Calculated properties

Hf1 O2 (100) surface (space group P42/nmc), d_slab = 9.0 Å / PBE0@PBE / calculated VBM–CBM gap: 5.47 eV; vs measured: bulk Hf1 O2 (amorphous): band gap 5.7 eV (electron energy loss spectroscopy)
InAs, (110) film, about 11 Å thick, with Sb for the outermost As / PBEsol / electron affinity χ: 4.08 eV
O3 Rb2 Sn2 (space group R-3m) / GW (G₀W₀@PBE) / calculated VBM–CBM gap: 1.67 eV
Hf1 N8 Nb4 Zr3 (space group P-6m2) / PBEsol / calculated VBM–CBM gap: 0.00 eV
Bi1 Sb1 Se2 Te1 (space group R3m) / PBEsol+D3(BJ) / E_f: -0.23 eV/atom
B2 C1 Lu1 Ni2 (space group Fmmm) / SCAN / DOS within ~0.4 eV of EF: 0.374 states/eV per atom
Mo1 Se2 Te2 W1 (space group P-6m2) / HSE03 / calculated widest DOS gap near the Fermi level EF: 0.470 eV / calculated energy separation between the highest filled and lowest empty states: 0.470 eV
Nb1 O4 Ti1 (space group P21/c) / MACE-MPA-0 (machine-learned potential) / compression modulus: 191 GPa
As2 Mo1 Nb1 (space group P-3m1), neutral V_{As} defect (site 2 of 2), 32-atom host supercell / PBE / DOS within ~0.4 eV of EF: 0.565 states/eV per atom
N5 Nb3 Ta2 (space group P-6m2), neutral B_{i} defect, 40-atom host supercell / PBEsol / largest atomic shift in the host crystal: 0.084 Å
S1 Se1 W1 (space group C2/m), 2D form, 2-layer slab / HSE06@PBE / valence band maximum below the vacuum level: 5.26 eV
Si1 Ti1 (100) surface (space group Cmmm), d_slab = 9.0 Å / PBEsol / DOS within ~0.2 eV of EF: 0.765 states/eV per atom